Calculated properties

## Sr2Ag2In (010) (space group C2/c, no. 15), slab thickness = 6.1 Å
DFT-LDA results
electron work function: 2.2 eV

## NbSn2TeS3Se2 (space group Cm, no. 8)
rVV10 results
average volume per atom: 26 A^3/atom

## Ge3N4 (germanium nitride) (space group P31c, no. 159), point defect Na_Ge (site 2 of 2), substituted fraction x = 1/12
r2SCAN meta-GGA results
net spin magnetisation per cell: 3 μB
largest atomic spin magnetic moment: 0.616 μB

## Ta2Se (space group P4/nmm, no. 129)
HSE06+D3(BJ) results
electronic DOS in a window of about ±0.2 eV centered on the Fermi energy: 0.515 states/eV per atom

## Fe11BrO16 (space group Pmm2, no. 25)
rMS-RPBEl results
electronic DOS in a window of about ±0.4 eV centered on the Fermi energy: 0.491 states/eV per atom
spin polarisation in the vicinity of the Fermi level: -53.21 %
largest atomic spin magnetic moment: 4.110 μB

## WRu6Al5 (space group Cmmm, no. 65), neutral point defect W_Al (site 3 of 3), 36 atoms per supercell
revTPSS results
electronic DOS in a window of about ±0.4 eV centered on the Fermi energy: 0.424 states/eV per atom

## Ni2AuCuSn4 (space group P-3m1), (10-10) surface, 7.0 Å film
DFT (PBEsol) results
electronic DOS in a window of about ±0.2 eV centered on the Fermi energy: 0.567 states/eV per atom

## La3PSe2 (space group C2/m, no. 12)
DFT (PBEsol) results
electronic DOS in a window of about ±0.4 eV centered on the Fermi energy: 0.461 states/eV per atom

## kagome metal potassium vanadium antimonide, point defect As_Sb (3-fold site), substituted fraction x = 1/15
HSE06 hybrid DFT results
remark: doubtful: it includes the strain energy of another functional's geometry
substitution energy E_sub: -0.4 eV

## SrPS4 (001) (space group P-1, no. 2), slab thickness = 14.9 Å
HSE12 results
computed E_g (direct): 4.066 eV

## WCo (space group P63/mmc)
r2SCAN meta-GGA results
heat of formation: 0.1 eV/atom

## KZrF5 (100) (space group Immm, no. 71), slab thickness = 10.4 Å
HSE06 hybrid DFT results
mean nearest-neighbour (NN) spacing: 2.067 angstrom
slab thickness between the outermost nuclei: 10.18 angstrom
shortest interatomic distance: 1.925 angstrom

## Ca2Pt3ZnSi4 (space group P-4m2, no. 115), neutral point defect Zn_Si (site 3 of 3), 40-atom supercell, elemental reference states
HSE06 hybrid DFT results
remark: doubtful: it includes the strain energy of another functional's geometry
defect formation energy: 0.6 eV

## Ba3Au4In2 (space group C2/m, no. 12)
r2SCAN meta-GGA results
unit-cell edge length a: 12.49 angstrom
unit-cell parameter b: 4.812 angstrom
lattice constant c: 9.662 angstrom
calculated density: 8.931 g cm⁻³
mean nearest-neighbour (NN) spacing: 3.005 angstrom
interaxial angle β in the conventional cell: 113.8 deg

## ZrAuGa2 (space group P4/mmm), neutral Ga vacancy, 32-atom cell, from the pure elements
PET-OMat-S (machine-learned potential) results
defect formation energy: 1.5 eV

## K2B2ZrO6 (space group R-3m, no. 166), point defect Ca_K, substituted fraction x = 1/8
r2SCAN meta-GGA results
unit-cell edge length a: 5.306 angstrom
lattice constant c: 17.02 angstrom
average of the 9 shortest interatomic distances from the doping site: 2.664 angstrom
atomic volume change ΔΩ/Ω_0: -2.133 %

## BaIrNiSi2 (100) (space group I-4m2, no. 119), slab thickness = 8.0 Å
HSE06 hybrid DFT results
remark: doubtful: it includes the strain energy of another functional's geometry
E_surf: 1.1 J/m^2

## Sr2NH (strontium nitride hydride) (space group R-3m, no. 166), (10-10) surface plane, slab thickness = 5.4 Å
WC results
conduction band minimum below the vacuum level: 2.1 eV

## Mn2FeCo (space group I4/mmm, no. 139)
MACE-MPA-0 (machine-learned potential) results
second-order elastic constant C44: 156.4 GPa
VRH Poisson's ratio: 0.147
speed of sound (longitudinal, polycrystalline): 5.194 km/s
speed of sound (shear waves, polycrystal): 3.340 km/s
θ_D^el: 491.9 K

## ScNiC2 (space group P4/nmm), (100) surface, 10.0 Å film
r²SCAN+rVV10 results
E_surf: 2.5 J/m^2

## Ca2AlF8 (100) (space group C2/m, no. 12), slab thickness = 8.8 Å
HSE06 hybrid DFT results
remark: doubtful: it includes the strain energy of another functional's geometry
E_surf: 0.6 J/m^2

## Ba3Au4 (space group R-3, no. 148)
HSE06 hybrid DFT results
electronic DOS in a window of about ±0.4 eV centered on the Fermi energy: 0.495 states/eV per atom

## RbCuCl3 (rubidium copper trichloride) (space group C2/c, no. 15)
r2SCAN meta-GGA results
largest atomic spin magnetic moment: 0.578 μB

## SrCo2Ga9 (space group P6/mmm, no. 191)
PBEsol+DMFT results
largest screened d-shell local moment in the paramagnetic phase: 0.000 μB
max. d-shell μ_inst: 1.347 μB